Computed values

## Ag₁₃CuIn₇Ga₇O₂₈ (P3)
r2SCANh results
computed band gap Eg: 1.5 eV

## (010) AgScHfSe₄ surface (Pm)
the study of adsorption in HSE06+D4 (starting from r2SCAN's structures) results
CO adsorption energy (HSE06+D4): -0.73 eV

## BeMnHfO₄ (Pnma)
r2SCAN+U results
total magnetic moment per atom: 0.0 μ_B/atom

## Li₂WMoAl₄ (P4/mmm)
r2SCAN results
crystallographic density Dx: 5.62 g/cm3
energy relative to the most stable decomposition products: 222 meV per atom
atomization energy per atom: 3.92 eV/atom
total density of states (TDOS) at EF: 0.32 per eV per atom

## Al₂WO₆ (P4₂/mnm)
r2SCAN results
crystallographic density Dx: 6.40 g/cm3
energy relative to the most stable decomposition products: 13 meV per atom
atomization energy per atom: 6.43 eV/atom

## V₄P₃S (P6₃/mmc)
r2SCAN results
bulk modulus: 117 GPa

## (100) LiCuMgSnS₄ surface (I-4)
r2SCAN results
surface energy per unit area: 0.7 J/m²

## KWO₃ (P6₃/mmc)
r2SCAN results
rigidity modulus: 48 GPa
elastic modulus (E): 125 GPa